Calculated properties

When the (10-10) surface of ZnO (P63mc) is measured, the electron affinity is 4.6 eV (single crystal, (10-10) face, sputtered and annealed, extrapolated to time zero after annealing, ARUPS). With PBEsol+D3, we obtain for the (10$\bar{1}$0) surface plane of B4 ZnO (slab thickness = 8.5 Å) a conduction band minimum below the vacuum level of 4.67 eV.

Experiment gives AlAs (zincblende, F-43m) an electron affinity of 3.5 eV (298 K). With HSE06@PBE, we obtain for the (001) surface plane of SC16 AlAs (slab thickness = 10.4 Å) a conduction band minimum below the vacuum level of 3.85 eV.

With DFT-LDA, we obtain for the (100) surface plane of Sr$_{2}$ScVO$_{6}$ (I4/m) (slab thickness = 8.3 Å) a conduction band minimum below the vacuum level of 4.48 eV.

Calculations on the (100) surface of Ag2InGaSe4 (I-4) (6.0 Å film) with PBE+D3 yield a conduction band minimum below the vacuum level of 4.70 eV.

With optB88-vdW, we obtain for the (100) surface plane of LiC (Immm) (slab thickness = 9.1 Å) a conduction band minimum below the vacuum level of 2.72 eV.

With GGA-PBE, we obtain for the (100) surface of BAlN2 (Pmn21) (9.9 Å film) a conduction band minimum below the vacuum level of 2.26 eV.

In the lab, SnO (P4/nmm) shows an electron affinity of 3.8 eV (printed film about 4 nm thick, UPS). With optB88-vdW, we obtain for a sheet of SnO (Pmn21) (3 layers) a conduction band minimum below the vacuum level of 3.22 eV.

Calculations on the (010) surface plane of Si$_{2}$GeN$_{4}$ (P2$_{1}$/m) (slab thickness = 5.9 Å) with DFT-LDA yield a conduction band minimum below the vacuum level of 4.70 eV.

Calculations on a nanosheet of Bi$_{2}$Sb$_{2}$Se$_{3}$Te$_{3}$ (Pm) (1L) with r2SCAN+rVV10 (remark: doubtful) yield a conduction band minimum below the vacuum level of 4.73 eV.

With r2SCAN+D3(BJ)-ATM, we obtain for the (110) surface plane of antifluorite K$_{2}$O (slab thickness = 9.0 Å) a conduction band minimum below the vacuum level of 1.06 eV.

With HSE06@PBE, we obtain for the (010) surface plane of SnSiO$_{4}$ (Cmmm) (slab thickness = 6.5 Å) a conduction band minimum below the vacuum level of 5.69 eV.

With HSE06@PBE, we obtain for the (11-20) surface of Cd2ZnS2Se (P3m1) (4.1 Å film) a conduction band minimum below the vacuum level of 3.57 eV.

Experiment gives InN (P63mc) an electron affinity of 5.8 eV (approximate value). With PBE+D3(BJ), we obtain for the (110) surface plane of cubic InN (slab thickness = 7.1 Å) a conduction band minimum below the vacuum level of 4.60 eV.

Calculations on the (010) surface plane of SnSi$_{3}$ (Fmm2) (d$_{slab}$ = 9.6 Å, hydrogen termination) with HSE06@PBE yield a conduction band minimum below the vacuum level of 3.54 eV.

Calculations on a thallium-for-lead substitution in a sheet of PbI$_{2}$ (1 of 12 replaced) with DFT-LDA yield a conduction band minimum below the vacuum level of 5.63 eV.

With DFT-LDA, we obtain for a nanosheet of WMoSe$_{4}$ (Pmma) (1L) a conduction band minimum below the vacuum level of 3.73 eV.

Calculations on the (11-20) surface of BaSrZnAs2 (P3m1) (6.6 Å film) with GGA-PBEsol yield a conduction band minimum below the vacuum level of 2.87 eV.

In experiments on Al2O3 (phase not stated), the electron affinity is 1.92 eV. With r²SCAN, we obtain for the (001) surface plane of theta-Al$_{2}$O$_{3}$ (slab thickness = 11.0 Å) a conduction band minimum below the vacuum level of 3.25 eV.

With DFT-LDA, we obtain for the (110) surface plane of YAl$_{2}$N$_{3}$ (Cmc2$_{1}$) (slab thickness = 15.0 Å) a conduction band minimum below the vacuum level of 1.87 eV.

Calculations on the (11$\bar{2}$0) surface plane of GaAlNP (P3m1) (slab thickness = 8.6 Å) with DFT-LDA yield a conduction band minimum below the vacuum level of 3.92 eV.

Calculations on the (11-20) surface of TiSiC2 (P63mc) (8.1 Å film) with GGA-PBE yield a conduction band minimum below the vacuum level of 3.70 eV.

Measurements on HfO2 (phase not stated) find an electron affinity of 2.5 eV. Calculations on the (100) surface plane of HfO$_{2}$ (Pca2$_{1}$) (slab thickness = 7.8 Å) with GGA-PBE yield a conduction band minimum below the vacuum level of 2.90 eV.

Calculations on the (010) surface plane of GeSiO$_{4}$ (Cmmm) (slab thickness = 12.4 Å) with r²SCAN yield a conduction band minimum below the vacuum level of 5.57 eV.

With DFT-LDA, we obtain for a nanosheet of SnSSe (Cm) (2 ML) (remark: doubtful) a conduction band minimum below the vacuum level of 5.50 eV.